{"compound": "trifluoroacetylacetone (enol) adsorbed on Ru(0001), with a full layer of H in fcc hollows", "system": "coverage 0.99 per nm², intact", "method": "r²SCAN+rVV10", "closest nonbonded contact between adsorbate H and surface Ru [Å]": 3.21}